Computed values

Sr4BiPO (I4mm)
functional: r2SCAN+rVV10
elastic stiffness C11: 93.1 GPa
elastic stiffness C12: 27.4 GPa
elastic stiffness C13: 23.4 GPa
elastic stiffness C33: 79.9 GPa
elastic stiffness C44: 27.7 GPa
elastic stiffness C66: 34.1 GPa

Ba3PbCl8 (I4/mmm)
functional: r2SCAN+rVV10
valence-band separation Ev1 − Ev2: 0.18 eV